Simulation summary

Crystal & Symmetry & Case & Method & Mean atomic volume [Å3/atom] \\
\hline
rhombohedral ZnMg$_5$O$_6$ & R32 & -1% biaxial strain parallel to (0001) & OFR2 & 10.8 \\
tetragonal Mg$_4$K$_2$Cs$_2$SbAs$_3$ & I4mm & -0.75% biaxial strain parallel to (001) & PBEsol & 29.8 \\
tetragonal TlNa$_2$PS$_4$ & I$\bar{4}$2m & - & HSE06 & 25.3 \\
orthorhombic SnIn$_2$O$_5$ & Cmcm & - & PBEsol & 14.2 \\